| compound | functional | remark | result |
|---|---|---|---|
| ZnTe, doped with 10^16 cm⁻³ Li, grown at 570 °C with anion share 1 | HSE (33% exact exchange) defect and phase energies in mass action | - | solid solubility as log10(atoms/cm³) 19.17; dopant supersaturation -0.843 eV |
| Li-doped CuInSe₂ (10^18 cm⁻³) grown at 600 °C with an anion share of 1 and a Cu share of 0.7 | HSE with 33% exact exchange | a lower limit | solid solubility as log10(atoms/cm³) 21.50 |
| Be-doped CuGaSe₂ (10^17.5 cm⁻³) grown at 950 °C with an anion share of 1 and a Cu share of 1 | VASP (PBEsol) | - | solid solubility as log10(atoms/cm³) 21.02; dopant supersaturation -0.855 eV |
| CuBr with dopant densities of 10^15.1 cm⁻³ for Li and 10^15 cm⁻³ for Cd after growth at 350 °C with anion share 0.75 | VASP (PBEsol with hybrid band edges) | a lower limit | solid solubility as log10(atoms/cm³) 21.50 |
| GaP, doped with 10^18.5 cm⁻³ Zn, grown at 1000 °C with anion share 0.6 and 10^−2 bar of hydrogen, annealed at 500 °C | HSE (33% exact exchange) defect and phase energies in mass action | - | solid solubility as log10(atoms/cm³) 19.65; dopant supersaturation -0.541 eV |
| solid solution of 44 mol% ZnS in ZnSe, Na-doped at a level of 10^17 cm⁻³, after growth at 1000 °C with anion share 0.95 | HSE (33% exact exchange) defect and phase energies in mass action | - | solid solubility as log10(atoms/cm³) 17.33; dopant supersaturation -0.155 eV |
| GaAs doped to 10^19.6 cm⁻³ with carbon and heat-treated at 475 °C following growth at 475 °C in 10^−1 bar of hydrogen with the anion chemical potential a fraction 0.7 of the way from the anion-poor to the anion-rich limit | Our DFT code (r²SCAN) | an upper limit | solid solubility as log10(atoms/cm³) 10.00 |